Simulation summary

When the neutral vanadium vacancy (site 1 of 2) in HfV6Ga6 (Immm, No. 71) (26 atoms/cell) is calculated with HSE06, the average DOS within approximately ±0.4 eV of the Fermi level is 0.578 states/eV per atom.
We ran HSE06 on the (100) surface of Pd5Cu2Sb (I4/mmm) (6.1 Å film) and found that its theoretical VBM–CBM gap is 0.00 eV.